Relaxed structures from a DFT study of C on Si's site at the Si core of the basal 90° Shockley partial in SiC (P63mc)

They can include metastable forms and reference structures, such as a clean host or a free molecule. Learned potentials proposed many of the starting structures, and made any amorphous part.

The defect in the dipole's cell (C449Si447, charge +2), relaxed in r2SCAN:
896
Lattice="19.5527 -20.1928 -1.5565 17.7566 20.1928 1.5522 0 0 12.3107" pbc="T T T"
Si 8.974 -2.386 -0.185
C 8.89 -5.505 -0.063
C 17.573 -17.966 -0.001
Si 19.371 -17.34 0
C 19.45 -15.448 -0.004
Si 15.941 -14.791 0
Si 21.243 -14.822 -0.007
C 15.968 -12.905 -0.006
C 21.281 -12.919 -0.011
Si 14.207 -12.271 -0.006
Si 19.511 -12.286 -0.009
Si 24.852 -12.309 -0.02
C 14.203 -10.402 -0.011
C 19.52 -10.395 -0.011
C 24.866 -10.395 -0.016
Si 12.428 -9.789 -0.013
Si 17.742 -9.765 -0.01
Si 23.086 -9.752 -0.013
Si 28.432 -9.762 -0.017
C 12.411 -7.918 -0.019
C 17.721 -7.873 -0.012
C 23.081 -7.836 -0.014
C 28.442 -7.827 -0.011
Si 8.882 -7.353 -0.035
Si 14.171 -7.283 -0.013
Si 19.49 -7.241 -0.012
Si 24.864 -7.191 -0.014
Si 30.236 -7.212 -0.014
C 14.131 -5.407 -0.011
C 19.439 -5.35 -0.013
C 24.844 -5.264 -0.015
C 30.264 -5.29 -0.014
Si 10.645 -4.887 -0.02
Si 5.408 -4.812 -0.02
Si 15.875 -4.749 -0.01
Si 21.203 -4.707 -0.017
Si 32.088 -4.703 -0.004
Si 26.633 -4.591 0.004
C 10.653 -3.057 -0.01
C 5.488 -2.926 -0.017
C 15.776 -2.858 -0.005
C 21.093 -2.81 -0.024
C 32.173 -2.793 -0.001
C 26.608 -2.592 0.03
Si 13.989 -2.254 0
Si 3.788 -2.238 0.015
Si 19.268 -2.199 -0.015
Si 30.394 -2.15 0
Si 24.669 -2.114 -0.023
C 13.787 -0.367 0.023
C 19.068 -0.313 -0.014
C 30.677 -0.251 0.011
C 36.002 -0.304 0.009
C 4.05 -0.345 0.077
Si 5.931 0.244 0.126
Si 11.991 0.228 0.069
Si 27.233 0.59 0.308
Si 9.406 0.204 1.202
C 8.071 -3.028 1.363
Si 25.119 0.536 1.364
C 8.967 2.096 1.413
C 20.225 -17.98 1.543
Si 22.038 -17.361 1.543
C 22.116 -15.465 1.533
C 16.803 -15.433 1.536
Si 18.585 -14.806 1.534
Si 23.919 -14.85 1.524
C 13.325 -12.882 1.533
C 18.621 -12.912 1.53
C 23.952 -12.937 1.522
Si 16.857 -12.279 1.531
Si 22.178 -12.293 1.526
C 11.548 -10.411 1.528
C 16.859 -10.398 1.528
C 22.191 -10.391 1.526
C 27.539 -10.405 1.521
Si 9.771 -9.807 1.524
Si 15.084 -9.774 1.529
Si 20.409 -9.76 1.528
Si 25.76 -9.752 1.523
C 9.764 -7.945 1.511
C 15.063 -7.894 1.526
C 20.394 -7.859 1.526
C 25.763 -7.824 1.524
Si 11.529 -7.325 1.526
Si 16.825 -7.256 1.527
Si 22.17 -7.223 1.525
Si 27.547 -7.182 1.527
C 6.256 -5.456 1.517
C 11.509 -5.465 1.529
C 16.775 -5.371 1.528
C 22.127 -5.324 1.522
C 27.556 -5.245 1.533
Si 8.029 -4.877 1.457
Si 13.242 -4.787 1.528
Si 18.528 -4.726 1.526
Si 23.9 -4.67 1.52
Si 29.385 -4.659 1.538
C 2.885 -2.871 1.546
C 13.169 -2.897 1.538
C 18.417 -2.833 1.525
C 23.801 -2.768 1.508
C 29.457 -2.755 1.545
Si 6.372 -2.358 1.528
Si 11.396 -2.311 1.524
Si 16.611 -2.217 1.535
Si 21.952 -2.177 1.513
Si 33.124 -2.186 1.547
C 21.733 -0.291 1.5
C 33.368 -0.288 1.539
Si 19.909 0.33 1.522
Si 35.172 0.337 1.547
C 14.385 2.178 1.546
C 19.734 2.22 1.53
C 24.927 2.377 1.534
Si 5.18 2.797 1.547
Si 10.752 2.757 1.514
Si 16.155 2.822 1.54
Si 21.472 2.867 1.528
C 5.246 4.699 1.537
C 10.687 4.661 1.529
C 16.069 4.712 1.538
C 21.401 4.748 1.536
Si 7.055 5.308 1.509
Si 12.469 5.315 1.537
Si 17.837 5.356 1.537
Si 23.146 5.407 1.545
C 7.076 7.232 1.526
C 12.443 7.227 1.539
C 17.799 7.25 1.54
C 23.121 7.282 1.543
C 28.426 7.323 1.546
Si 10.654 7.853 1.536
Si 16.012 7.87 1.541
Si 21.341 7.889 1.54
Si 26.65 7.917 1.546
C 10.657 9.775 1.541
C 16.007 9.765 1.543
C 21.329 9.765 1.541
C 26.642 9.773 1.537
Si 14.229 10.401 1.543
Si 19.557 10.396 1.542
Si 24.866 10.384 1.539
C 24.866 12.249 1.535
C 14.25 12.31 1.548
C 19.571 12.287 1.546
Si 16.041 12.927 1.548
Si 21.347 12.899 1.543
C 21.388 14.781 1.545
Si 27.67 -2.076 1.589
C 11.156 -0.422 1.591
C 1.337 -0.316 1.562
C 16.398 -0.332 1.55
Si 3.15 0.303 1.575
Si 14.572 0.285 1.578
Si 29.943 0.402 1.584
C 3.348 2.195 1.557
C 30.088 2.289 1.577
Si 31.863 2.901 1.567
Si 26.66 3.011 1.608
C 31.92 4.78 1.555
C 26.666 4.853 1.573
Si 28.426 5.467 1.558
C 16.094 14.824 1.553
Si 17.893 15.448 1.553
C 18.001 17.346 1.561
Si 16.256 17.991 1.563
C 28.17 -0.217 1.701
C 6.742 -0.522 1.761
C 8.275 -0.526 2.472
Si 8.808 -2.357 2.906
Si 8.882 -7.34 3.046
C 8.878 -5.481 3.02
Si 10.618 -4.832 3.049
Si 24.696 -2.119 3.026
C 24.449 -0.233 2.967
Si 22.57 0.365 3.027
Si 7.941 2.719 2.972
C 7.952 4.643 3.026
C 17.565 -17.965 3.082
Si 19.364 -17.339 3.08
C 19.447 -15.448 3.074
Si 15.949 -14.779 3.075
Si 21.24 -14.821 3.071
C 15.975 -12.898 3.072
C 21.28 -12.919 3.066
Si 14.209 -12.273 3.073
Si 19.51 -12.286 3.069
Si 24.854 -12.31 3.058
C 14.205 -10.405 3.069
C 19.519 -10.395 3.067
C 24.867 -10.395 3.062
Si 12.431 -9.794 3.067
Si 17.742 -9.765 3.068
Si 23.085 -9.754 3.064
Si 28.431 -9.758 3.062
C 12.418 -7.929 3.06
C 17.721 -7.874 3.067
C 23.078 -7.841 3.064
C 28.439 -7.82 3.069
Si 14.173 -7.284 3.063
Si 19.49 -7.241 3.066
Si 24.859 -7.197 3.063
Si 30.234 -7.208 3.076
C 14.134 -5.408 3.063
C 19.439 -5.35 3.064
C 24.836 -5.281 3.059
C 30.261 -5.286 3.087
Si 5.409 -4.818 3.066
Si 15.875 -4.747 3.067
Si 21.203 -4.707 3.06
Si 32.088 -4.702 3.081
Si 26.623 -4.615 3.066
C 5.494 -2.94 3.075
C 10.575 -2.938 3.055
C 15.773 -2.854 3.072
C 21.092 -2.812 3.053
C 32.18 -2.804 3.091
C 26.583 -2.676 3.061
Si 3.783 -2.248 3.085
Si 13.98 -2.248 3.082
Si 19.269 -2.2 3.061
Si 30.416 -2.119 3.089
C 13.703 -0.366 3.136
C 3.967 -0.349 3.117
C 19.062 -0.315 3.055
C 30.821 -0.251 3.062
C 35.992 -0.302 3.099
Si 0.501 0.322 3.108
Si 17.253 0.311 3.075
Si 32.565 0.362 3.086
C 6.065 2.132 3.07
C 11.663 2.12 3.084
C 17.076 2.204 3.074
C 22.362 2.247 3.067
C 32.709 2.253 3.094
C 27.527 2.386 3.142
Si 13.454 2.782 3.086
Si 18.827 2.844 3.069
Si 24.073 2.928 3.088
Si 34.487 2.874 3.091
Si 29.277 3.009 3.107
C 13.377 4.681 3.078
C 18.744 4.73 3.073
C 24.035 4.796 3.092
C 29.3 4.853 3.09
Si 9.758 5.279 3.064
Si 15.157 5.335 3.078
Si 20.5 5.375 3.075
Si 31.071 5.443 3.092
Si 25.779 5.454 3.105
C 9.757 7.21 3.074
C 15.122 7.239 3.079
C 20.465 7.262 3.078
C 25.77 7.313 3.091
Si 7.977 7.863 3.069
Si 13.332 7.86 3.08
Si 18.682 7.879 3.078
Si 23.992 7.908 3.083
Si 29.311 7.924 3.086
C 13.332 9.768 3.083
C 18.672 9.765 3.081
C 23.983 9.77 3.078
Si 11.553 10.417 3.082
Si 16.898 10.398 3.083
Si 22.21 10.392 3.08
C 11.568 12.343 3.087
C 16.918 12.298 3.087
C 22.216 12.27 3.081
Si 13.368 12.946 3.088
Si 18.7 12.917 3.086
Si 23.99 12.869 3.074
C 13.413 14.849 3.093
C 18.752 14.808 3.091
Si 20.539 15.427 3.087
Si 15.225 15.462 3.094
C 15.329 17.363 3.1
Si 18.909 17.979 3.102
Si 5.764 0.241 3.15
Si 11.822 0.22 3.185
Si 27.871 0.58 3.426
Si 8.339 0.214 4.294
C 8.057 -3.007 4.496
Si 29.951 0.544 4.498
C 8.795 2.082 4.503
C 20.221 -17.978 4.618
Si 22.034 -17.358 4.617
C 22.114 -15.463 4.608
C 16.796 -15.436 4.616
Si 18.581 -14.808 4.614
Si 23.917 -14.848 4.599
C 13.321 -12.892 4.611
C 18.619 -12.913 4.61
C 23.951 -12.936 4.597
Si 16.855 -12.279 4.611
Si 22.177 -12.294 4.604
C 11.548 -10.415 4.607
C 16.858 -10.398 4.609
C 22.19 -10.392 4.604
C 27.538 -10.405 4.598
Si 9.772 -9.809 4.599
Si 15.083 -9.775 4.608
Si 20.409 -9.76 4.605
Si 25.76 -9.752 4.601
C 9.765 -7.948 4.584
C 15.062 -7.893 4.605
C 20.394 -7.858 4.604
C 25.76 -7.824 4.603
Si 11.528 -7.323 4.59
Si 16.824 -7.256 4.605
Si 22.17 -7.222 4.603
Si 27.541 -7.176 4.61
C 6.257 -5.463 4.598
C 11.508 -5.46 4.582
C 16.774 -5.371 4.605
C 22.129 -5.321 4.6
C 27.532 -5.233 4.622
Si 8.021 -4.868 4.556
Si 13.248 -4.798 4.601
Si 18.528 -4.726 4.603
Si 23.905 -4.667 4.596
Si 29.336 -4.608 4.611
C 2.887 -2.865 4.626
C 13.183 -2.919 4.61
C 18.418 -2.832 4.602
C 23.818 -2.761 4.58
C 29.333 -2.63 4.614
Si 11.415 -2.364 4.625
Si 6.376 -2.299 4.611
Si 16.614 -2.217 4.609
Si 21.954 -2.173 4.587
Si 33.121 -2.178 4.626
C 16.414 -0.331 4.615
C 21.707 -0.292 4.556
C 33.337 -0.282 4.646
Si 14.599 0.287 4.635
Si 19.898 0.329 4.586
Si 35.148 0.339 4.641
Si 25.125 0.389 4.582
C 3.362 2.189 4.641
C 14.401 2.18 4.619
C 19.725 2.22 4.606
C 24.962 2.284 4.621
C 30.137 2.389 4.633
Si 10.683 2.684 4.598
Si 5.2 2.783 4.631
Si 16.163 2.824 4.614
Si 21.461 2.868 4.604
Si 31.89 2.941 4.63
C 10.654 4.62 4.609
C 5.253 4.689 4.617
C 16.074 4.714 4.615
C 21.396 4.75 4.613
C 26.663 4.835 4.647
C 31.938 4.807 4.628
Si 7.062 5.295 4.588
Si 12.452 5.295 4.614
Si 17.84 5.357 4.614
Si 23.138 5.418 4.618
Si 28.424 5.455 4.635
C 7.079 7.224 4.604
C 12.435 7.217 4.616
C 17.8 7.251 4.617
C 23.117 7.289 4.62
C 28.426 7.315 4.627
Si 10.651 7.855 4.614
Si 16.013 7.87 4.618
Si 21.338 7.892 4.618
Si 26.65 7.915 4.628
C 10.656 9.777 4.619
C 16.007 9.766 4.621
C 21.328 9.766 4.619
C 26.642 9.771 4.617
Si 14.229 10.403 4.622
Si 19.556 10.397 4.621
Si 24.867 10.386 4.616
C 14.25 12.312 4.627
C 19.57 12.286 4.624
C 24.867 12.254 4.612
Si 16.041 12.928 4.627
Si 21.346 12.898 4.621
C 16.094 14.825 4.632
C 21.387 14.779 4.624
Si 17.892 15.45 4.632
C 17.999 17.349 4.641
Si 16.252 17.992 4.643
Si 27.39 -2.068 4.666
C 6.592 -0.403 4.691
C 1.35 -0.317 4.655
Si 3.176 0.298 4.675
Si 26.663 2.984 4.661
C 11.026 -0.535 4.835
C 26.909 -0.234 4.793
C 9.483 -0.555 5.512
Si 8.975 -2.386 5.97
Si 21.241 -14.823 6.149
C 15.965 -12.908 6.15
C 21.28 -12.92 6.144
Si 14.201 -12.28 6.15
Si 19.511 -12.287 6.147
Si 24.852 -12.309 6.135
C 14.201 -10.408 6.147
C 19.52 -10.396 6.145
C 24.865 -10.395 6.139
Si 12.428 -9.791 6.144
Si 17.742 -9.765 6.146
Si 23.084 -9.755 6.142
Si 28.432 -9.761 6.138
C 12.412 -7.92 6.137
C 17.721 -7.873 6.144
C 23.077 -7.841 6.142
C 28.44 -7.826 6.144
Si 8.883 -7.353 6.121
Si 14.171 -7.283 6.143
Si 19.49 -7.241 6.143
Si 24.858 -7.197 6.142
Si 30.231 -7.204 6.141
C 8.89 -5.505 6.093
C 14.131 -5.407 6.145
C 19.439 -5.349 6.142
C 24.831 -5.277 6.145
C 30.252 -5.276 6.142
Si 10.645 -4.887 6.136
Si 5.409 -4.812 6.136
Si 15.875 -4.748 6.145
Si 21.203 -4.706 6.138
Si 32.075 -4.689 6.15
C 10.653 -3.057 6.145
C 5.489 -2.926 6.139
C 15.777 -2.857 6.149
C 21.093 -2.808 6.131
Si 19.269 -2.198 6.14
Si 30.352 -2.107 6.144
C 19.067 -0.312 6.14
C 24.23 -0.262 6.077
C 30.561 -0.21 6.143
Si 22.486 0.353 6.109
C 11.69 2.121 6.14
C 22.346 2.246 6.139
Si 7.952 2.723 6.091
Si 13.466 2.794 6.149
Si 18.825 2.842 6.149
Si 24.057 2.939 6.135
C 7.956 4.646 6.126
Si 9.758 5.283 6.143
Si 7.977 7.864 6.146
C 17.562 -17.966 6.157
Si 19.365 -17.341 6.157
C 19.447 -15.45 6.152
Si 15.936 -14.793 6.153
Si 26.617 -4.613 6.185
C 32.143 -2.776 6.153
C 26.564 -2.658 6.248
Si 13.99 -2.254 6.154
Si 3.789 -2.238 6.17
Si 24.638 -2.116 6.152
C 13.789 -0.367 6.178
C 4.051 -0.345 6.232
C 35.989 -0.303 6.174
Si 11.992 0.228 6.224
Si 0.491 0.323 6.182
Si 17.245 0.311 6.158
Si 32.46 0.377 6.157
C 6.096 2.141 6.186
C 17.072 2.203 6.156
C 32.682 2.255 6.174
C 27.521 2.359 6.207
Si 34.475 2.869 6.171
Si 29.268 2.96 6.171
C 13.383 4.688 6.153
C 18.742 4.728 6.153
C 24.028 4.801 6.152
C 29.292 4.82 6.174
Si 15.16 5.338 6.153
Si 20.498 5.375 6.153
Si 25.78 5.435 6.18
Si 31.062 5.429 6.165
C 9.758 7.212 6.151
C 15.124 7.24 6.156
C 20.464 7.261 6.156
C 25.772 7.299 6.172
Si 13.333 7.859 6.154
Si 18.682 7.879 6.157
Si 23.993 7.903 6.161
Si 29.309 7.919 6.165
C 13.332 9.767 6.158
C 18.672 9.765 6.159
C 23.985 9.767 6.156
Si 11.554 10.414 6.159
Si 16.898 10.399 6.161
Si 22.211 10.39 6.157
C 11.571 12.337 6.165
C 16.918 12.298 6.165
C 22.217 12.268 6.158
Si 13.368 12.947 6.168
Si 18.7 12.918 6.164
Si 23.991 12.866 6.153
C 18.752 14.809 6.169
C 13.413 14.85 6.175
Si 20.539 15.43 6.166
Si 15.223 15.464 6.173
C 15.325 17.366 6.181
Si 18.911 17.979 6.183
Si 5.932 0.244 6.281
Si 27.16 0.561 6.507
Si 9.406 0.204 7.357
C 8.071 -3.028 7.518
Si 25.067 0.535 7.519
Si 8.03 -4.877 7.613
C 8.967 2.096 7.568
C 20.223 -17.98 7.697
Si 22.038 -17.361 7.697
C 22.115 -15.465 7.688
C 16.795 -15.436 7.692
Si 23.919 -14.85 7.679
Si 18.581 -14.807 7.69
C 13.313 -12.905 7.69
C 18.618 -12.914 7.686
C 23.951 -12.937 7.677
Si 16.853 -12.282 7.686
Si 22.178 -12.294 7.682
C 11.547 -10.417 7.683
C 16.858 -10.401 7.684
C 22.19 -10.393 7.681
C 27.539 -10.406 7.676
Si 9.772 -9.808 7.679
Si 15.083 -9.777 7.684
Si 20.408 -9.761 7.683
Si 25.76 -9.755 7.678
C 9.765 -7.946 7.667
C 15.063 -7.896 7.681
C 20.392 -7.861 7.682
C 25.762 -7.828 7.68
Si 11.529 -7.325 7.681
Si 16.824 -7.257 7.683
Si 22.167 -7.226 7.681
Si 27.547 -7.19 7.686
C 6.256 -5.457 7.672
C 11.509 -5.465 7.684
C 16.774 -5.372 7.683
C 22.121 -5.328 7.679
C 27.552 -5.261 7.699
Si 13.242 -4.787 7.683
Si 18.527 -4.726 7.681
Si 23.891 -4.676 7.68
Si 29.368 -4.646 7.691
C 2.885 -2.871 7.701
C 13.169 -2.897 7.693
C 18.417 -2.832 7.68
C 23.782 -2.777 7.68
C 29.422 -2.719 7.706
Si 6.372 -2.358 7.683
Si 11.397 -2.311 7.68
Si 16.611 -2.217 7.69
Si 21.939 -2.177 7.677
Si 33.103 -2.181 7.695
C 11.157 -0.422 7.746
C 1.338 -0.317 7.716
C 16.398 -0.331 7.706
C 21.704 -0.292 7.671
C 33.303 -0.281 7.696
Si 3.15 0.303 7.729
Si 14.572 0.285 7.733
Si 19.895 0.329 7.685
Si 35.141 0.339 7.703
Si 29.853 0.438 7.743
C 3.348 2.195 7.712
C 14.385 2.178 7.702
C 19.728 2.22 7.688
C 30.068 2.292 7.723
C 24.907 2.383 7.689
Si 5.181 2.797 7.702
Si 10.753 2.757 7.669
Si 16.154 2.822 7.695
Si 21.465 2.868 7.682
Si 31.853 2.902 7.71
Si 26.653 2.963 7.723
C 5.246 4.698 7.693
C 10.687 4.66 7.685
C 16.069 4.712 7.693
C 21.397 4.749 7.693
C 26.67 4.814 7.74
C 31.911 4.775 7.709
Si 7.055 5.308 7.664
Si 12.469 5.315 7.692
Si 17.837 5.356 7.692
Si 23.141 5.41 7.697
Si 28.422 5.445 7.709
C 7.076 7.232 7.681
C 12.443 7.227 7.694
C 17.798 7.25 7.695
C 23.118 7.282 7.699
C 28.425 7.305 7.705
Si 10.654 7.854 7.692
Si 16.012 7.87 7.696
Si 21.339 7.89 7.696
Si 26.651 7.913 7.705
C 10.657 9.775 7.696
C 16.006 9.765 7.699
C 21.329 9.765 7.696
C 26.644 9.77 7.694
Si 14.229 10.401 7.699
Si 19.557 10.397 7.698
Si 24.867 10.382 7.694
C 24.866 12.248 7.69
C 14.25 12.311 7.704
C 19.572 12.287 7.701
Si 16.04 12.929 7.704
Si 21.347 12.899 7.698
C 16.093 14.826 7.71
C 21.389 14.78 7.701
Si 17.891 15.449 7.709
C 17.997 17.348 7.718
Si 16.25 17.993 7.719
Si 27.624 -2.065 7.799
C 6.743 -0.522 7.916
C 28.025 -0.116 8.093
C 8.276 -0.526 8.627
Si 8.808 -2.357 9.061
C 24.447 -0.237 9.131
Si 7.941 2.719 9.127
C 17.564 -17.966 9.233
Si 19.365 -17.34 9.233
C 19.446 -15.449 9.228
Si 15.942 -14.788 9.231
Si 21.24 -14.821 9.225
C 15.967 -12.906 9.227
C 21.279 -12.919 9.222
Si 14.203 -12.281 9.227
Si 19.51 -12.287 9.224
Si 24.854 -12.311 9.213
C 14.204 -10.411 9.222
C 19.519 -10.396 9.223
C 24.867 -10.396 9.218
Si 12.431 -9.796 9.22
Si 17.741 -9.767 9.223
Si 23.084 -9.756 9.22
Si 28.432 -9.761 9.218
C 12.418 -7.93 9.215
C 17.72 -7.875 9.222
C 23.077 -7.843 9.219
C 28.441 -7.827 9.226
Si 8.882 -7.34 9.201
Si 14.173 -7.284 9.218
Si 19.489 -7.242 9.221
Si 24.858 -7.201 9.219
Si 30.234 -7.209 9.227
C 8.879 -5.481 9.175
C 14.134 -5.408 9.218
C 19.437 -5.352 9.221
C 24.833 -5.286 9.217
C 30.259 -5.282 9.235
Si 5.409 -4.818 9.221
Si 10.618 -4.832 9.204
Si 15.874 -4.747 9.222
Si 21.199 -4.709 9.217
Si 32.085 -4.7 9.233
Si 26.62 -4.628 9.228
C 5.494 -2.94 9.23
C 10.575 -2.937 9.21
C 15.773 -2.854 9.227
C 21.084 -2.815 9.214
C 32.169 -2.792 9.244
C 26.57 -2.69 9.239
Si 3.784 -2.248 9.24
Si 13.98 -2.248 9.237
Si 19.263 -2.2 9.22
Si 24.684 -2.128 9.191
Si 30.397 -2.138 9.249
C 19.055 -0.315 9.219
C 35.988 -0.303 9.243
Si 17.249 0.311 9.234
Si 22.553 0.364 9.188
Si 32.536 0.373 9.249
C 6.066 2.132 9.225
C 11.663 2.12 9.24
C 17.074 2.204 9.231
C 22.36 2.248 9.224
Si 13.454 2.782 9.242
Si 18.825 2.845 9.226
Si 24.062 2.946 9.229
Si 29.259 2.936 9.247
Si 34.48 2.873 9.247
C 7.953 4.643 9.181
C 13.377 4.681 9.233
C 18.742 4.73 9.23
C 24.03 4.804 9.247
Si 9.758 5.279 9.219
Si 15.156 5.335 9.234
Si 20.497 5.376 9.231
Si 31.054 5.414 9.245
C 9.757 7.21 9.229
C 15.122 7.239 9.235
C 20.463 7.262 9.234
C 25.771 7.301 9.245
Si 7.977 7.863 9.224
Si 13.332 7.86 9.235
Si 18.681 7.879 9.234
Si 23.992 7.904 9.238
Si 29.306 7.916 9.242
C 13.331 9.768 9.238
C 18.672 9.765 9.236
C 23.984 9.767 9.234
Si 11.553 10.418 9.236
Si 16.898 10.399 9.238
Si 22.211 10.391 9.235
C 11.567 12.346 9.239
C 16.918 12.298 9.241
C 22.217 12.269 9.236
Si 13.366 12.95 9.241
Si 18.7 12.918 9.241
Si 23.991 12.868 9.229
C 18.752 14.808 9.245
C 13.407 14.857 9.245
Si 20.539 15.427 9.243
Si 15.22 15.466 9.247
C 13.703 -0.366 9.291
C 3.969 -0.35 9.271
C 30.688 -0.24 9.259
Si 5.765 0.24 9.305
Si 11.822 0.22 9.341
Si 0.501 0.321 9.257
C 27.498 2.137 9.3
C 32.684 2.254 9.252
C 29.269 4.789 9.253
Si 25.78 5.44 9.258
C 15.315 17.37 9.253
Si 18.909 17.979 9.256
C 27.586 0.636 9.361
Si 8.339 0.214 10.449
C 27.272 -0.091 10.636
C 9.765 -7.947 10.739
Si 11.528 -7.322 10.744
C 11.508 -5.46 10.736
Si 8.021 -4.868 10.712
C 8.057 -3.007 10.651
C 23.814 -2.763 10.739
Si 21.951 -2.177 10.745
C 21.711 -0.293 10.719
Si 19.897 0.329 10.746
Si 25.13 0.458 10.688
C 8.795 2.082 10.658
Si 7.063 5.295 10.743
C 20.224 -17.978 10.771
Si 22.036 -17.358 10.771
C 22.115 -15.463 10.762
C 16.797 -15.436 10.77
Si 18.583 -14.807 10.768
Si 23.918 -14.848 10.754
C 13.321 -12.892 10.769
C 18.619 -12.913 10.764
C 23.952 -12.936 10.753
Si 16.854 -12.281 10.766
Si 22.178 -12.293 10.759
C 11.548 -10.414 10.759
C 16.857 -10.4 10.762
C 22.191 -10.391 10.76
C 27.538 -10.407 10.754
Si 9.772 -9.808 10.754
Si 15.083 -9.775 10.761
Si 20.409 -9.76 10.761
Si 25.76 -9.754 10.757
C 15.062 -7.893 10.758
C 20.395 -7.859 10.76
C 25.762 -7.825 10.758
Si 16.824 -7.256 10.76
Si 22.171 -7.222 10.758
Si 27.545 -7.183 10.765
C 6.257 -5.463 10.753
C 16.773 -5.372 10.761
C 22.129 -5.322 10.756
C 27.541 -5.24 10.772
Si 13.248 -4.798 10.757
Si 18.526 -4.727 10.76
Si 23.903 -4.668 10.752
Si 29.348 -4.627 10.769
C 2.888 -2.865 10.78
C 13.183 -2.919 10.765
C 18.415 -2.834 10.76
C 29.367 -2.657 10.773
Si 11.415 -2.365 10.78
Si 6.376 -2.299 10.766
Si 16.612 -2.218 10.766
Si 33.128 -2.185 10.778
Si 27.486 -2.035 10.751
C 6.592 -0.403 10.846
C 1.353 -0.317 10.804
C 16.411 -0.332 10.773
C 33.346 -0.284 10.784
Si 3.178 0.298 10.828
Si 14.597 0.287 10.792
Si 35.161 0.337 10.785
Si 30.132 0.526 10.798
C 3.363 2.189 10.795
C 14.4 2.18 10.775
C 19.727 2.22 10.763
C 24.963 2.303 10.763
C 30.081 2.332 10.805
Si 10.683 2.684 10.753
Si 5.201 2.783 10.786
Si 16.162 2.825 10.771
Si 21.463 2.87 10.76
Si 26.684 2.948 10.828
Si 31.885 2.927 10.794
C 10.654 4.62 10.764
C 5.253 4.688 10.773
C 16.073 4.714 10.771
C 21.395 4.751 10.769
C 26.673 4.801 10.785
C 31.917 4.788 10.788
Si 12.452 5.295 10.769
Si 17.839 5.357 10.77
Si 23.136 5.42 10.776
Si 28.423 5.441 10.796
C 7.079 7.224 10.759
C 12.435 7.216 10.771
C 17.8 7.252 10.773
C 23.115 7.289 10.776
C 28.425 7.303 10.781
Si 10.652 7.854 10.769
Si 16.013 7.87 10.773
Si 21.337 7.892 10.774
Si 26.651 7.913 10.78
C 10.657 9.775 10.773
C 16.007 9.766 10.776
C 21.328 9.766 10.774
C 26.644 9.769 10.771
Si 14.229 10.403 10.776
Si 19.556 10.397 10.776
Si 24.868 10.384 10.771
C 14.25 12.313 10.779
C 19.571 12.286 10.779
C 24.867 12.253 10.767
Si 16.041 12.929 10.78
Si 21.346 12.898 10.776
C 16.093 14.827 10.784
C 21.388 14.778 10.779
Si 17.892 15.45 10.785
C 17.998 17.35 10.793
Si 16.25 17.992 10.793
C 11.026 -0.535 10.99
C 9.483 -0.555 11.668
C 24.312 -0.252 12.198
Si 22.519 0.358 12.25
Si 7.952 2.723 12.247
Si 0.498 0.323 12.332
Si 17.245 0.311 12.314
Si 32.55 0.372 12.327
C 6.096 2.141 12.342
C 11.69 2.121 12.296
C 17.073 2.203 12.311
C 22.36 2.246 12.29
C 32.689 2.253 12.329
Si 13.466 2.794 12.305
Si 18.827 2.842 12.305
Si 24.067 2.944 12.305
Si 34.485 2.873 12.327
C 7.956 4.646 12.281
C 13.382 4.688 12.308
C 18.743 4.728 12.308
C 24.033 4.801 12.306
C 29.296 4.821 12.335
Si 9.758 5.282 12.299
Si 15.159 5.338 12.308
Si 20.499 5.375 12.309
Si 25.785 5.435 12.329
Si 31.063 5.431 12.332
C 9.758 7.212 12.306
C 15.124 7.24 12.311
C 20.464 7.261 12.312
C 25.773 7.298 12.316
Si 7.977 7.863 12.301
Si 13.333 7.859 12.309
Si 18.682 7.879 12.312
Si 23.994 7.903 12.314
Si 29.31 7.921 12.318
C 13.333 9.766 12.313
C 18.672 9.765 12.314
C 23.985 9.766 12.311
Si 11.555 10.413 12.313
Si 16.898 10.399 12.315
Si 22.211 10.39 12.313
C 11.573 12.336 12.317
C 16.917 12.298 12.319
C 22.217 12.268 12.314
Si 13.369 12.945 12.32
Si 18.7 12.918 12.318
Si 23.991 12.866 12.308
C 13.416 14.849 12.324
C 18.752 14.809 12.322
Si 20.539 15.43 12.321
Si 15.226 15.462 12.326
C 15.33 17.365 12.333
Si 18.911 17.979 12.336
C 27.522 2.39 12.389
Si 29.263 2.967 12.373
